DFT results

At the PET-OMat-S+D3(BJ) (machine-learned potential) level, Ba2TcH7 (No. 8) (applied [001]–[010] shear of +4.5%) shows an E_strain of 0.793 meV/atom and a shear stress σ_s of 0.282 GPa.
At the SevenNet-l3i5+D3(BJ) (machine-learned potential) level, Al2NP (Pmc21) (-3% uniaxial strain along [010]) shows an E_strain of 4.205 meV/atom and a tension-positive uniaxial stress of -3.164 GPa.
According to optB88-vdW, ordered WSe1.5Te0.5 (No. 156) ((0001) plane strained biaxially by -3%) has an E_strain of 26.94 meV/atom and a mean in-plane stress σ_∥ (positive = tensile) of -6.623 GPa.
According to Stillinger-Weber (force field), ordered CdS0.5Te0.5 (No. 115) (+3.6% axial strain in the [100] direction) has an E_strain of 7.346 meV/atom and a tension-positive uniaxial stress of 2.296 GPa.
According to PET-OMat-S (machine-learned potential), GaAl3N4 (P-4m2) (-1% biaxial strain in the (100) plane) has an E_strain of 2.867 meV/atom and a mean in-plane stress σ_∥ (positive = tensile) of -4.273 GPa.
At the PBEsol level, Mg2CdHgS2Se2 (No. 25) ((010) plane strained biaxially by +3%) shows an E_strain of 11.67 meV/atom and a mean in-plane stress σ_∥ (positive = tensile) of 2.462 GPa.
At the PET-MAD-S 1.6 (machine-learned potential) level, Ge3Si2C (I-4m2) (-1% biaxial strain in the (001) plane) shows an E_strain of 1.935 meV/atom and a mean in-plane stress σ_∥ (positive = tensile) of -1.736 GPa.
At the r2SCAN level, rutile GeO2 (No. 136) (+2% axial strain in the [110] direction) shows an E_strain of 4.965 meV/atom and a tension-positive uniaxial stress of 8.319 GPa.
At the MACE-MPA-0 (machine-learned potential) level, Ta2AlCo5 (C222) (+1.2% uniaxial strain along [100]) shows an E_strain of 1.254 meV/atom and a tension-positive uniaxial stress of 2.623 GPa.
According to PBEsol+D3, wurtzite AlSb (under biaxial strain of +1.5% in the (0001) plane, other dimensions fixed) has an E_strain of 4.943 meV/atom and a mean in-plane stress σ_∥ (positive = tensile) of 1.954 GPa.
At the EAM (force field) level, L21 ZrPd2Al ((001) plane strained biaxially by +3%) shows an E_strain of 0.195 meV/atom and a mean in-plane stress σ_∥ (positive = tensile) of 0.299 GPa.
According to r2SCAN+D3(BJ), LaCu4In (No. 216) ((001) plane strained biaxially by +1%) has an E_strain of 1.387 meV/atom and a mean in-plane stress σ_∥ (positive = tensile) of 1.349 GPa.
At the PBEsol level, ordered AlAs0.8Sb0.2 (No. 119) (-0.5% axial strain in the [001] direction) shows an E_strain of 0.129 meV/atom and a tension-positive uniaxial stress of -0.322 GPa.
According to PBEsol, CuAu-type CuInS2 ((100) plane strained biaxially by +1%) has an E_strain of 1.644 meV/atom and a mean in-plane stress σ_∥ (positive = tensile) of 1.272 GPa.
At the PBEsol level, In2AlGaS4 (Cm) (+1% biaxial strain in the (010) plane, other dimensions held) shows an E_strain of 1.219 meV/atom and a mean in-plane stress σ_∥ (positive = tensile) of 0.822 GPa.
At the PBEsol level, CoSb2-type IrN2 (+1.2% axial strain in the [010] direction) shows an E_strain of 3.333 meV/atom and a tension-positive uniaxial stress of 9.702 GPa.